Simulation summary

Calculations on CsPaO3 (Pm-3m, #221) with r²SCAN yield a total magnetic moment per atom of 0.00 Bohr magnetons per atom. With r2SCAN+rVV10, we obtain for BiSnSe2I (Pnma, #62) a total magnetic moment per atom of 0.00 Bohr magnetons per atom. Calculations on Pr2Pd2Cd (P4/mbm, #127) with r²SCAN (remark: 4f moments left out) yield a total magnetic moment per atom of 0.00 Bohr magnetons per atom. With HSE06, we obtain for Ag2MgSiS4 (Pc, #7) a total magnetic moment per atom of 0.00 Bohr magnetons per atom. With HSEsol, we obtain for smithsonite (zinc carbonate) a total magnetic moment per atom of 0.00 Bohr magnetons per atom. With r²SCAN, we obtain for niobium monohydride (Cmme, #67) a total magnetic moment per atom of 0.00 Bohr magnetons per atom. With r2SCAN+rVV10, we obtain for magnesium hexafluorostannate (R-3, #148) a total magnetic moment per atom of 0.00 Bohr magnetons per atom. With r²SCAN, we obtain for TiMoN2 (P6_3/mmc, #194) a total magnetic moment per atom of 0.00 Bohr magnetons per atom. Calculations on NiAs-type vanadium phosphide with r²SCAN yield a total magnetic moment per atom of 0.00 Bohr magnetons per atom. With BEEF-vdW, we obtain for Y2Rh3Al9 (Cmcm) a total magnetic moment per atom of 0.00 Bohr magnetons per atom. Calculations on AgInS2 (P3m1) with r²SCAN yield a total magnetic moment per atom of 0.00 Bohr magnetons per atom. With r²SCAN, we obtain for Sr2VO(PO4)2 (Cc) (remark: the magnetic order is undecided) a total magnetic moment per atom of 0.07 Bohr magnetons per atom. With r2SCAN+U, we obtain for cobalt tantalate (P4_2/mnm, #136) a total magnetic moment per atom of 0.00 Bohr magnetons per atom. With r²SCAN, we obtain for MnP-type IrSi (Pnma) a total magnetic moment per atom of 0.00 Bohr magnetons per atom. Calculations on Au2SnF8 (P-1, #2) with r2SCAN+rVV10 yield a total magnetic moment per atom of 0.00 Bohr magnetons per atom. Calculations on BiInO4 (Cmmm, #65) with r2SCAN+rVV10 yield a total magnetic moment per atom of 0.00 Bohr magnetons per atom. With r2SCANh, we obtain for Sr15PbGe16O48 (Fm-3m, #225) a total magnetic moment per atom of 0.00 Bohr magnetons per atom. With r²SCAN, we obtain for Ti4MoN4 (I4/m, #87) a total magnetic moment per atom of 0.00 Bohr magnetons per atom. Calculations on KSnTe2 (I4/mcm, #140) with r²SCAN yield a total magnetic moment per atom of 0.00 Bohr magnetons per atom. With r2SCAN+U, we obtain for Ba4CeMn3O12 (R-3m) a total magnetic moment per atom of 0.00 Bohr magnetons per atom. With r²SCAN, we obtain for Mg3Au2Sn (P4/mmm) a total magnetic moment per atom of 0.00 Bohr magnetons per atom. Calculations on WPd4 (R-3m, #166) with r2SCAN+rVV10 yield a total magnetic moment per atom of 0.00 Bohr magnetons per atom. With r2SCAN+rVV10, we obtain for RbZnScTe3 (Cmcm, #63) a total magnetic moment per atom of 0.00 Bohr magnetons per atom. Calculations on CaAuGe (Pnma, #62) with r²SCAN yield a total magnetic moment per atom of 0.00 Bohr magnetons per atom. Calculations on AgZn16Si15O48 (P1, #1) with r²SCAN yield a total magnetic moment per atom of 0.04 Bohr magnetons per atom. Calculations on Sc2MgO (R-3m, #166) with r2SCAN+rVV10 yield a total magnetic moment per atom of 0.00 Bohr magnetons per atom. Calculations on Sr3Bi2O (Cmcm) with r²SCAN yield a total magnetic moment per atom of 0.00 Bohr magnetons per atom. With LDA, we obtain for TiGe (Pnma, #62) a total magnetic moment per atom of 0.00 Bohr magnetons per atom. With PBEsol, we obtain for SrLaNi8B2 (P6/mmm) a total magnetic moment per atom of 0.00 Bohr magnetons per atom. With r2SCAN+rVV10, we obtain for Tl2Cu2SnTe4 (Fmm2) a total magnetic moment per atom of 0.00 Bohr magnetons per atom. Calculations on CaLaAuSi3 (Fmmm, #69) with r²SCAN yield a total magnetic moment per atom of 0.00 Bohr magnetons per atom. Calculations on Nd11Ir4Tl9 (Cmmm) with r²SCAN (remark: 4f moments left out) yield a total magnetic moment per atom of 0.00 Bohr magnetons per atom.